At the PBEsol level, In<sub>7</sub>Zr<sub>10</sub>N<sub>15</sub> (P-3m1) shows a signed distance to the hull of all other phases (positive above) of 46 meV/atom.

According to r2SCAN, MgRu<sub>8</sub>Ga<sub>23</sub> (C2/m) has a signed distance to the hull of all other phases (positive above) of 20 meV/atom.

According to r2SCAN, Tl2Zn3Se4 (Ibam) (remark: with spin-orbit coupling) has a signed distance to the hull of all other phases (positive above) of 60 meV/atom.

At the r2SCAN level, Ba<sub>2</sub>Ca<sub>2</sub>MgSi<sub>2</sub>N<sub>6</sub> (C2/c) shows a signed distance to the hull of all other phases (positive above) of 29 meV/atom.

According to r2SCAN, CsTi2W5Si14N28 (Pm) has a signed distance to the hull of all other phases (positive above) of 59 meV/atom and a cohesive energy of 6.12 eV atom⁻¹.

According to r²SCAN+rVV10, HgTiO3 (R3c) (remark: with spin-orbit coupling) has a signed distance to the hull of all other phases (positive above) of 57 meV/atom.

At the r2SCAN level, SrCaAlSbO<sub>6</sub> (Pc) shows a signed distance to the hull of all other phases (positive above) of 16 meV/atom.

According to r2SCAN, chrysoberyl (beryllium aluminate) has a signed distance to the hull of all other phases (positive above) of -17 meV/atom.

According to r2SCAN, Bi<sub>5</sub>Ir<sub>3</sub>Mo<sub>12</sub>O<sub>48</sub> (P1) has a signed distance to the hull of all other phases (positive above) of 36 meV/atom.

According to r2SCAN, PaMnGe (Pnma) has a signed distance to the hull of all other phases (positive above) of -28 meV/atom and a D(E<sub>F</sub>) of 0.67 per eV per atom.

According to r2SCAN, Ta<sub>7</sub>Ni<sub>18</sub>Pd<sub>3</sub> (P2<sub>1</sub>/m) has a signed distance to the hull of all other phases (positive above) of 36 meV/atom and a D(E<sub>F</sub>) of 0.46 per eV per atom.

According to HSE06, PtSc<sub>12</sub>Ga<sub>3</sub>O<sub>24</sub> (P-1) has a signed distance to the hull of all other phases (positive above) of 43 meV/atom.

At the r²SCAN+rVV10 level, Zn<sub>3</sub>In<sub>2</sub>Ge<sub>3</sub>Te<sub>9</sub> (P3m1) shows a signed distance to the hull of all other phases (positive above) of 89 meV/atom.

At the r2SCAN level, Ca<sub>16</sub>Hf<sub>15</sub>TeO<sub>48</sub> (P1) shows a signed distance to the hull of all other phases (positive above) of 28 meV/atom.

According to r²SCAN+rVV10, Cs<sub>2</sub>Ru<sub>8</sub>Ir<sub>4</sub>Al<sub>7</sub>Ge<sub>3</sub>Si<sub>2</sub> (I4/mmm) has a signed distance to the hull of all other phases (positive above) of 87 meV/atom and a cohesive energy of 5.76 eV atom⁻¹.

At the r2SCAN level, BeCN<sub>2</sub> (P-3c1) shows a signed distance to the hull of all other phases (positive above) of 23 meV/atom.

At the r²SCAN+D4 level, VO<sub>2</sub>(IO<sub>3</sub>) (Pc) shows a signed distance to the hull of all other phases (positive above) of 45 meV/atom.

At the r2SCAN level, KLa2Au4 (I4/mmm) (remark: with spin-orbit coupling) shows a signed distance to the hull of all other phases (positive above) of 69 meV/atom.

At the r2SCAN level, spinel AlV<sub>2</sub>O<sub>4</sub> (Fd-3m) shows a signed distance to the hull of all other phases (positive above) of -44 meV/atom.

At the HSE06+D3 level, BiTi<sub>6</sub>S<sub>13</sub>Cl (P3) shows a signed distance to the hull of all other phases (positive above) of 67 meV/atom.

At the r2SCAN level, Mn<sub>3</sub>Pd<sub>6</sub>Pb (P4/mmm) shows a signed distance to the hull of all other phases (positive above) of 2 meV/atom and a D(E<sub>F</sub>) of 0.23 per eV per atom.

According to r2SCAN, Pb<sub>17</sub>PtZr<sub>6</sub>Ti<sub>12</sub>O<sub>54</sub> (Pm) (remark: with spin-orbit coupling) has a signed distance to the hull of all other phases (positive above) of 43 meV/atom.

At the r2SCAN level, NbCo<sub>4</sub>In (F-43m) shows a signed distance to the hull of all other phases (positive above) of 79 meV/atom and a D(E<sub>F</sub>) of 0.96 per eV per atom.

At the r²SCAN+rVV10 level, Bi2HgO4 (P-1) shows a signed distance to the hull of all other phases (positive above) of 34 meV/atom.